{"compound": "LiCrSe2", "space_group": "P-3m1", "system": "(10-10) surface, 9.5 Å film", "method": "LDA+U", "remark": "doubtful: it includes the strain energy of another functional's geometry", "surface energy γ [J/m²]": 0.82}
{"compound": "Na4Cd4AsP3", "space_group": "P-43m, no. 215", "method": "DFT-LDA", "ΔH_mix relative to NaCdAs (F-43m) and NaCdP (F-43m) [meV/atom]": 2.455}
{"compound": "L21 HfNi2Sn(110) slab", "system": "11.0 Å film", "method": "DFT (PBEsol)", "surface energy γ [J/m²]": 1.72}
{"compound": "Na2CdSnTe4 (sodium cadmium tin telluride)", "space_group": "I-4, no. 82", "system": "bismuth on the tin site (BiSn), 1 in 4", "method": "DFT (PBEsol)", "remark": "doubtful: the moment doesn't fit the electron count, so bands are partly filled on this k-mesh", "net magnetic moment of the simulation cell (spin only) [Bohr magnetons]": 0.831, "highest spin moment of any atom [Bohr magnetons]": 0.085}
{"compound": "SrTi2Nb2O6", "space_group": "P4/mmm", "system": "neutral Ti vacancy, 44-atom cell, from the pure elements", "method": "SCAN+rVV10", "remark": "doubtful: it includes the strain energy of another functional's geometry", "formation energy E_f [eV]": 5.15}
{"compound": "Ba4Mg5Y intermetallic", "space_group": "P4/mmm, no. 123", "system": "(110) slab, 8.7 Å film", "method": "r2SCAN meta-GGA", "density of states within about 0.2 eV of the Fermi energy [states/eV per atom]": 1.185}
{"compound": "Hf4TiSe10", "space_group": "P-3m1", "system": "neutral Se vacancy (site 5 of 5), 45-atom cell", "method": "r2SCAN+D3(BJ)", "avg. 1NN radial relaxation around the defect (+ outward, − inward) [Å]": 0.302, "maximum displacement of a host atom from its unrelaxed position [Å]": 0.329}
{"compound": "CoPt2O6 (cobalt platinum oxide)", "system": "(10-10) surface slab, about 13 Å thick (on the ordered crystal's own axes), with Se for the outermost O", "method": "BEEF-vdW", "net magnetic moment μ [μ_B/atom]": 0.40}